First-principles data

| compound | space group | case | functional | remark | result |
|---|---|---|---|---|---|
| m-zirconia | - | point defect N(i), total spin moment of 0 μB in the -1 charge state and 1 μB in the -2 charge state | DD-r2SCAN | a lower electronic state was found; one charge is never the lowest (negative U); the host also self-traps holes; such values missed their lab check | vertical emission energy if radiative (hole capture at charge -2) 1.44 eV |
| a-InGaZnO (In:Ga:Zn = 10:1:1) | - | Ga atom (bonded to 5 O; 2.85 Å from the defect) at an O vacancy holding two H (charge +2; as one H on metal and a hydroxyl; the missing O was bonded to 2 Ga and 1 Zn; nearest metals Ga at 1.8 Å, Zn at 1.9 Å, Ga at 2.8 Å, Ga at 3.2 Å and In at 3.5 Å) | DFT (r2SCAN) | not checked against measurements; a learned potential made the glass; without the cell's charged background, about 0.2 eV higher per unit of positive charge; with the core hole its sign may differ | initial-state Ga 1s binding-energy shift (relative to its element's mean in the defect-free film) 0.09 eV; initial-state Ga 1s binding-energy shift (relative to the same atom without the defect) -0.06 eV |
| tantalum nitride (TaN) | P-6m2 | decohesion at a (10-10) layer of palladium atoms substituting for tantalum, WC-type, 1/4 Pd per primitive surface cell (2.95 per nm²), neutral, cleavage plane between layers spaced 1.70 Å, one side N-terminated, the other Ta-terminated | PBEsol on rescaled r2SCAN geometries | not checked against measurements; may be of another magnetic state; the clean faces are a reconstruction, which may need heat to form | change in the relaxed work of separation per Pd atom (its segregation energy from the crystal to the new surface, negative if it embrittles) -0.48 eV; relative change in the relaxed work of separation (from the pure crystal's) -5.4 %; relaxed work of separation (both faces together) 3.97 J/m² |
| bare (0001) face of alpha-phase Al2O3 | - | etch step Cl2(g) → Cl (on 1 Al) + Cl (on 1 O), with the surface's O-Al formed (Cl2 breaking its Cl-Cl bond), 1.37 nm² supercell | transition-state theory on RPBE//r2SCAN+rVV10 | not checked against measurements | log10 of the rate of crossing the barrier in s⁻¹ (from the gas at 1 Torr, per free site, 25 °C) -4.9; log10 of the rate of crossing the barrier in s⁻¹ (from the gas at 1 Torr, per free site, 250 °C) -1.9; log10 of the rate of crossing the barrier in s⁻¹ (from the gas at 1 Torr, per free site, 600 °C) -0.1; log10 of the rate constant of crossing the barrier in s⁻¹ (from the adsorbed state, 25 °C) 2.2; log10 of the rate constant of crossing the barrier in s⁻¹ (from the adsorbed state, 250 °C) 6.6 |
| 2H-WSe2:Re (P63/mmc, [Re] = 3.2×10²⁰ cm⁻³, 2% of W sites) | - | no SOC, bulk layered, periodic neutral dopants at the undoped r2SCAN+rVV10 lattice constants, mm2 site | r2SCAN on r2SCAN+rVV10 geometries | not checked against measurements; another form is close in energy, and other methods may prefer it | energy of the conduction valley at 0.25 of the way from K to H relative to the band edge (undoped host) 0.255 eV; change on doping in the energy of the conduction valley at 0.25 of the way from K to H relative to the band edge -0.025 eV; depth of the valence valley at K below the valence band edge (undoped host) 0.225 eV; change on doping in the depth of the valence valley at K below the valence band edge -0.008 eV |
| transition state for F penetration into the Al-terminated Al3Ti(110) surface | - | F coverage 1.4 atoms/nm², between the most stable subsurface sites at depths of up to 2.15 Å and 2.15–5 Å | rev-vdW-DF2 | - | height of F above the clean surface's top atoms -2.40 Å; distance from F to the nearest Al 1.99 Å; distance from F to the nearest Ti 2.05 Å; Bader charge of F -1.05 e |
| the reaction AlH3(N(CH3)3)* → AlH3* + N(CH3)3* on Al/Co-terminated CoAl(110) precovered with 6.6 CO per nm² | - | 0.91 nm² cell | harmonic transition-state theory on optB88-vdW//rev-vdW-DF2 | the same calculation in rev-vdW-DF2 missed its lab check on clean surfaces' barriers; no saddle, and the path may rise further; may be too fast, as any rise to the separated fragments isn't counted | log10 of the forward rate constant in s⁻¹ (200 °C) 0.6; log10 of the forward rate constant in s⁻¹ (300 °C) 2.9; log10 of the forward rate constant in s⁻¹ (400 °C) 4.6; log10 of the reaction probability per collision from the gas (300 °C, if the layer doesn't block it) 0.0 |
| [Pt(H2O)4]²⁺(aq) + C10H12N2O8⁴⁻(aq) ⇌ [Pt(C10H12N2O8)]²⁻(aq) + 4 H2O | - | ligand, in any protonation state: ethylenediaminetetraacetate | PBE0-D3(BJ)/SMD//B3LYP-D4 with 12 explicit outer waters | the same calculation in ωB97M-V/SMD missed its lab check; the method's mean absolute error on like measurements is 3.3 log units | log10 of the binding constant at 25 °C 37.9 |
| β-Si3N4 | P63/m | B on Si's site next to Mg on Si's site, charge 0, spin 1/2, about C1 symmetry, nucleus: N with 2 Si at 1.63 to 1.66 Å and 1 Mg at 1.95 Å, 2.63 Å from the atom with the most spin | hybrid DFT (HSE06) | - | isotropic ¹⁴N hyperfine coupling a 4.76 MHz; axial ¹⁴N hyperfine coupling b (A∥ = a + 2b) 2.47 MHz; quadrupole coupling eQVzz/h of ¹⁴N 1.35 MHz; field-gradient asymmetry η 0.24; net spin on the atom (in its Voronoi cell) 0.044 electrons; net s spin on the atom (in its PAW sphere) 0.002 electrons |
| 4H-silicon carbide | - | Si(C)–O(i) center, global-minimum configuration found for each charge state | DFT (r2SCAN) | not checked against measurements | relaxation volume (charge 0) 23.1 Å³; slope of the formation energy with tensile biaxial strain in the (001) plane (charge 0) -649 meV/%; slope of the formation energy with tensile strain under uniaxial stress along [100] (charge 0, minimum over orientations) -322 meV/%; slope of the formation energy with tensile strain under uniaxial stress along [100] (charge 0, maximum over orientations) -176 meV/% |
| α-quartz GeO2 | P3121 | Al on Ge's site next to Hf on Ge's site, charge 0, spin 1/2, about C1 symmetry, nucleus: Ge with 4 O at 1.73 to 1.75 Å, 3.62 Å from the atom with the most spin | hybrid DFT (HSE06) | HSE06, which gave the structure, may spread the hole too far | net spin on the atom (in its Voronoi cell) -0.002 electrons; net s spin on the atom (in its PAW sphere) -0.002 electrons; net p spin on the atom (in its PAW sphere) -0.004 electrons; net d spin on the atom (in its PAW sphere) 0.003 electrons |
| scandium trialuminide (Al3Sc) | Pm-3m | vacancy-mediated bismuth diffusion, substitutional on the Al site, paired with an Al vacancy, chemical potentials limited by the elemental phases or spontaneous vacancy formation, competing compounds neglected | DFT (r2SCAN) | this method missed its lab check; diffusion in real samples may be far faster | activation energy of diffusion with equilibrium vacancies (Al-rich) 2.20 eV; activation energy of diffusion with equilibrium vacancies (Sc-rich) 1.54 eV |
| pristine AlN (10-10) facet | - | C atom (in C4H10Al; bonded to 3 H and C; C-C 1.54 Å) of reacted AlEt3 (split into C4H10Al (on Al and N) and C2H5 (on Al)), coverage 1.08 × 10¹⁴ cm⁻² | HSE06 ΔSCF on r2SCAN+rVV10 geometries | its lab check passed, but had no case like this; other products may be lower | core-level C 1s binding energy (from the vacuum level of the adsorbate-free surface, calibrated to one measured line) 290.36 eV |
| gallium zinc oxide (amorphous, 2 Ga per 1 Zn) | - | O atom (bonded to 1 Ga and 2 Zn at 1.80 to 2.02 Å), quenched structure 4, no defects | r2SCAN with semicore states | such values missed their lab check; a learned potential made the glass; the sign means little, as η is near 1 | quadrupole coupling C_Q of ¹⁷O -3.16 MHz |
| the aqueous oxidation of the Si-H bond of Si(OSiH3)(SiH3)2-H (a cluster model of silicon's native oxide) by H2O2 with F⁻ | - | 3 further explicit waters, etchant at 1 mol/L, its parts already together, multistep oxidation | LC-ωPBE-D3(BJ)/SMD//B3LYP-D4 | this method missed its lab check | Gibbs energy barrier at 25 °C (largest rise from the reactants or any minimum reached first) 120.0 kJ/mol; log10 of the Eyring rate per bond in s⁻¹ (25 °C, 1 mol/L of preassociated etchant) -8.2 |
| O vacancy with added 2 H near the interface of amorphous Al2O3 on SnO(001) | - | SnO side of interface 1, d = 2.7 Å | HISS | one site in one model; includes a wider rearrangement of the stack; a lower state of another sort isn't counted; the passivant doesn't stay bonded at the defect; not checked against measurements | passivation reaction energy (negative if exothermic) exchanging atoms with H2 molecules (Fermi level at mid-gap of SnO) 0.27 eV |
| OH-terminated α-cristobalite SiO2(101) with 4.9 single Si-OH groups per nm² | - | band of the bend of OH bonded to Si (mixed with the Si-O stretch of OH bonded to Si; motion of the slab's own bonds; the higher in wavenumber of 2 such; 4 modes per cell) at the reacting site before the step O-SiMe3* + BCl3 → O-BCl2* + SiMe3Cl (earlier: SiMe3(NMe2) binds at O-H and loses NMe2 as HNMe2), 1.6 nm² surface cell | DFT-PBEsol | such values missed their lab check in r2SCAN+rVV10 | harmonic wavenumber (intensity-weighted mean) 989 cm-1 |
| hydroxylated monoclinic HfO2(-111), with 2.3 terminal OH and 2.3 bridging OH per nm² | - | surface Hf atom (bonded to 6 O, and to N of the adsorbate; 1.5 Å below the adsorbate-free surface's top heavy atom) beside the adsorbed product of the step O-H* + Ta(NMe2)5 → O-Ta(NMe2)4* + HNMe2, coverage 0.76 per nm² | r2SCAN on r2SCAN+rVV10 geometries | the product may have lower forms | Bader charge of Hf (ground state) 2.65 e; Bader charge of Hf (with the core hole, counting its charge) 2.76 e |
| the gas-phase dissociative ionization e⁻ + ScH(iPr)2 → ScH(iPr) + iPr⁺ + 2 e⁻ | - | - | CCSD(T)//ωB97X-D3(BJ) | not checked against measurements | thermochemical threshold energy at 0 K 10.26 eV |
| monoclinic gallium oxide | - | Ca(Ga)–F(O) center, charge +1, spin 1/2, on the O site with 3 Ga at a mean 1.91 Å and the Ga site with 6 O at a mean 2.00 Å, about C1 symmetry, nucleus: Ga with 4 O at 1.80 to 1.90 Å, 1.9 Å from the atom with the most spin | hybrid DFT (HSE06) | - | quadrupole coupling eQVzz/h of ⁶⁹Ga 35.5 MHz; field-gradient asymmetry η 0.37; net spin on the atom (in its Voronoi cell) -0.005 electrons; net s spin on the atom (in its PAW sphere) -0.004 electrons; net p spin on the atom (in its PAW sphere) -0.009 electrons; net d spin on the atom (in its PAW sphere) 0.005 electrons |
| loss of one H atom from adsorbed CH3CH2CH2CH to the Al/Ru-terminated RuAl(110) surface, leaving CH3CH2CH2C* and H* | - | - | rev-vdW-DF2 | this method missed its lab check; no saddle was found on the path | energy of the proposed path's top above the adsorbed reactant 0.21 eV |
| gas-phase reaction MoO2Br2 + Si(NH2)3 → MoOBr2 + Si(O)(NH2)3 | - | second reactant: a molecular model of a K centre, which is a threefold Si with an unpaired electron; surface modeled: silicon nitride | PW6B95-D3(BJ)//ωB97X-D3(BJ) | not checked against measurements; the pair has a much lower bound form, so the molecule may stay on the site instead | reaction enthalpy at 298 K 70.2 kJ/mol |
| a-InGaZnO (In:Ga:Zn = 3:2:1) | - | In atom (with a share of the trapped electrons; neighbours O at 2.16, 2.18, 2.22, 2.33 and 2.50 Å; nearest metal In at 2.90 Å; 1.94 Å from the defect) at an O vacancy (charge 0; the missing O was bonded to 3 In; nearest metals In at 1.9 Å, In at 1.9 Å, In at 2.5 Å, In at 3.0 Å and Ga at 3.4 Å) | r2SCAN ΔSCF | not checked against measurements; a learned potential made the glass | core-level In 3d binding-energy shift (relative to its element's mean in the defect-free film) -0.29 eV |
| a-InGaZnO (In:Ga:Zn = 1:4:1) | - | O atom (bonded to 1 In, 1 Ga and 1 Zn; 3.48 Å from the defect) at an O vacancy holding one H (charge -1; as H on metal; the missing O was bonded to 3 Ga; nearest metals Ga at 1.6 Å, Ga at 1.7 Å, Ga at 2.1 Å, Ga at 3.4 Å and Ga at 3.5 Å) | DFT (r2SCAN) | not checked against measurements; a learned potential made the glass; metals trap two of the electrons, and in HSE06 such forms are almost never as stable as charge +1; without the cell's charged background, about 0.2 eV higher per unit of positive charge; with the core hole its sign may differ | initial-state O 1s binding-energy shift (relative to its element's mean in the defect-free film) -0.27 eV; initial-state O 1s binding-energy shift (relative to the same atom without the defect) 0.00 eV |